[LAK on r2SCAN geometries] a-InGaZnO (In:Ga:Zn = 4:2:3), O atom (bonded to 1 Ga and 2 Zn at 1.83 to 1.99 Å), defect-free, quenched sample 2 (remark: such values missed their lab check; a learned potential made the glass): oxygen-17 quadrupolar coupling C_Q = 4.36 MHz
[HSE06 on r2SCAN geometries] amorphous In-Ga-Zn oxide (In:Ga:Zn = 4:1:1), O atom (bonded to 3 In and 1 Ga; 2.63 Å from the defect) at interstitial H (charge -1; as a hydroxyl; nearest metals Zn at 2.3 Å, In at 2.5 Å, In at 2.6 Å, In at 2.6 Å and In at 2.8 Å) (remark: such values missed their lab check; a learned potential made the glass; it may ionize in a larger cell; metals trap two of the electrons, and in HSE06 such forms are almost never as stable as charge +1): oxygen-17 quadrupolar coupling C_Q = 2.76 MHz
[HSE06 on r2SCAN geometries] amorphous InGaZnO4, O atom (bonded to 3 In and 1 Zn; 2.86 Å from the defect) at interstitial H (charge -1; as a hydroxyl; nearest metals Zn at 2.4 Å, Ga at 2.4 Å, Zn at 2.7 Å, In at 3.1 Å and In at 3.3 Å) (remark: such values missed their lab check; a learned potential made the glass; metals trap two of the electrons, and in HSE06 such forms are almost never as stable as charge +1; includes a lasting rearrangement of the glass): oxygen-17 quadrupolar coupling C_Q = -2.14 MHz
[r2SCAN] amorphous In-Ga-Zn oxide (In:Ga:Zn = 2:1:1), O atom (bonded to 3 In and 1 Zn at 1.97 to 2.48 Å), defect-free, quenched sample 4 (remark: such values missed their lab check; a learned potential made the glass): oxygen-17 quadrupolar coupling C_Q = -2.61 MHz, quadrupole asymmetry parameter η = 0.61
[LAK on r2SCAN geometries] amorphous In-Ga-Zn oxide (In:Ga:Zn = 1:2:1), O atom (bonded to 3 Ga; 3.13 Å from the defect) at an O vacancy (charge 0; the missing O was bonded to 2 Ga and 1 Zn; nearest metals Zn at 1.6 Å, Ga at 1.6 Å, Ga at 1.6 Å, Ga at 3.1 Å and Ga at 3.3 Å) (remark: such values missed their lab check; a learned potential made the glass): oxygen-17 quadrupolar coupling C_Q = 4.35 MHz
[LAK on r2SCAN geometries] amorphous Ga2O3, O atom (bonded to 3 Ga at 1.86 to 1.93 Å), defect-free, quenched sample 1 (remark: such values missed their lab check; a learned potential made the glass): oxygen-17 quadrupolar coupling C_Q = 5.72 MHz
[LAK on r2SCAN geometries] amorphous In-Ga-Zn oxide (In:Ga:Zn = 5:1:3), O atom (bonded to 2 In and 1 Ga; 3.18 Å from the defect) at an O vacancy (charge +2; the missing O was bonded to 1 In, 1 Ga and 2 Zn; nearest metals Zn at 2.0 Å, Zn at 2.3 Å, In at 2.6 Å, Ga at 2.9 Å and Ga at 3.2 Å) (remark: such values missed their lab check; a learned potential made the glass; includes a lasting rearrangement of the glass): oxygen-17 quadrupolar coupling C_Q = 3.52 MHz
[LAK on r2SCAN geometries] a-InGaZnO (In:Ga:Zn = 1:1:2), O atom (bonded to 1 In, 1 Ga and 1 Zn; 2.94 Å from the defect) at interstitial H (charge -1; as H on metal; nearest metals Zn at 1.7 Å, In at 1.9 Å, Zn at 2.7 Å, Ga at 2.9 Å and Zn at 3.4 Å) (remark: such values missed their lab check; a learned potential made the glass; usually not the lowest form at this charge; includes a lasting rearrangement of the glass; the sign means little, as η is near 1): oxygen-17 quadrupolar coupling C_Q = -3.29 MHz
[LAK on r2SCAN geometries] a-InGaZnO (In:Ga:Zn = 3:1:1), O atom (bonded to 3 In and 1 Zn; 3.21 Å from the defect) at an O vacancy holding one H (charge +1; as H on metal; the missing O was bonded to 3 In; nearest metals In at 2.0 Å, In at 2.1 Å, In at 2.2 Å, In at 3.2 Å and Ga at 3.6 Å) (remark: such values missed their lab check; a learned potential made the glass): oxygen-17 quadrupolar coupling C_Q = 2.05 MHz
[HSE06 on r2SCAN geometries] a-InGaZnO (In:Ga:Zn = 3:1:2), O atom (bonded to 1 In and 2 Zn; 2.93 Å from the defect) at interstitial H (charge -1; as a hydroxyl; nearest metals Zn at 2.2 Å, In at 2.4 Å, In at 2.6 Å, In at 2.7 Å and Ga at 3.0 Å) (remark: such values missed their lab check; a learned potential made the glass; metals trap two of the electrons, and in HSE06 such forms are almost never as stable as charge +1): oxygen-17 quadrupolar coupling C_Q = 2.62 MHz
[r2SCAN with semicore states] a-InGaZnO (In:Ga:Zn = 2:2:1), O atom (bonded to 1 In, 2 Ga and 1 Zn at 1.88 to 2.26 Å), defect-free, quenched sample 6 (remark: such values missed their lab check; a learned potential made the glass; the sign means little, as η is near 1): oxygen-17 quadrupolar coupling C_Q = 3.09 MHz
[r2SCAN] a-InGaZnO (In:Ga:Zn = 1:3:6), O atom (bonded to 1 Ga and 2 Zn; 2.64 Å from the defect) at an O vacancy (charge 0; the missing O was bonded to 2 Ga and 1 Zn; nearest metals Ga at 1.3 Å, Ga at 1.3 Å, Zn at 3.0 Å, Zn at 3.0 Å and Zn at 3.5 Å) (remark: such values missed their lab check; a learned potential made the glass; includes a lasting rearrangement of the glass): oxygen-17 quadrupolar coupling C_Q = 4.32 MHz, quadrupole asymmetry parameter η = 0.57